DFT results

- otherwise H-covered Si(001)-2×1 at ε∥ = +1.5%, reaction Cl* + H* → HCl(g) (recombinative desorption; both atoms leave one Si atom) with both atoms from the first of two neighbouring top atoms that aren't dimerised (SiH-Cl and SiH-H), 2.44 nm² supercell: RPBE//r2SCAN+rVV10 (remark: not checked against measurements) ΔE_rxn (separated products) 1.91 eV, reaction energy with products still adsorbed 1.88 eV, E_des of the gaseous product 0.03 eV
- CH3NC(CH)O adsorbed on the Ru (10-11) facet: rev-vdW-DF2 (remark: this method missed its lab check) formation energy referenced to gas-phase CH4, H2O, NH3 and H2 2.39 eV
- single H2S molecule on pristine unsupported hexagonal BL SiO2, at its physisorption site: r2SCAN+rVV10 centre-of-mass distance to the sheet's mid-plane 4.94 Å, angle between the line from the molecule's S to the mean of its H and the normal that points away from the sheet 151 degrees, Bader charge of the molecule 0.00 e, minimum H(molecule)–O(membrane) separation 2.52 Å, minimum H(molecule)–Si(membrane) separation 3.32 Å, longest S-H bond length in the molecule 1.340 Å
- amorphous-phase InGaZnO4, Zn atom (bonded to 4 O; to 5 O without the defect; 3.68 Å from the defect) at an O vacancy (charge +2; the missing O was bonded to 3 In and 1 Zn; nearest metals In at 2.2 Å, In at 2.4 Å, Zn at 2.5 Å, In at 2.5 Å and Zn at 3.1 Å): r2SCAN meta-GGA (remark: such values missed their lab check; a learned potential made the glass) ⁶⁷Zn quadrupole coupling C_Q (eQV_zz/h) 38.6 MHz, asymmetry parameter η of the electric field gradient tensor 0.48